Computed values

We ran PBEsol on Ag₂MgGeTe₄ [I4̄, no. 82] and found that its bulk elastic modulus is 45 GPa. We ran rev-vdW-DF2 on Ta₂HfW₅ [P4̄m2, no. 115] and found that its mean atomic volume is 16.8 Å3/atom. We ran PBEsol on LuZrTi2P2 [I4mm] (+1.5% biaxial strain in the (001) plane) and found that its lowest zone-centre optic mode frequency (negative when imaginary) is 123.2 cm^-1. We ran rVV10 on Pb₃Zn₂Se₅ [R3m, no. 160] ((0001) in-plane biaxial strain of +2%) and found that its mean atomic volume is 29.2 Å3/atom. We ran HSE06 on SrAg₂S₂ [I4₁/amd, no. 141] (uniaxial [110] strain of +1%) and found that its mean atomic volume is 24.4 Å3/atom. When Ga4TeSeS2 [Cm] (+2% biaxial strain in the (100) plane, other dimensions held) is calculated with HSEsol, the computed min. direct gap is 1.267 eV. When HfTiAu₂ [P4mm, no. 99] (under 7.5 GPa pressure) is calculated with r2SCAN, the lowest zone-centre optic mode frequency (negative when imaginary) is 106.9 cm^-1. We ran SOGGA on IrNi2InB [P4/mmm] and found that its electronic DOS in a window of about ±0.4 eV centered on the Fermi energy is 0.467 states/eV per atom.